{"compound": "the gas-phase abstraction Co(EtCp)2 + CH3 → Co(cyclo[C(CHCH3)CHCHCHCH])(EtCp) + CH4", "method": "PW6B95-D3(BJ)//ωB97X-D3(BJ)", "remark": "the same calculation in ωB97M-V missed its lab check on transition metals' reaction enthalpies", "reaction enthalpy at 298 K [kJ/mol]": -80.3}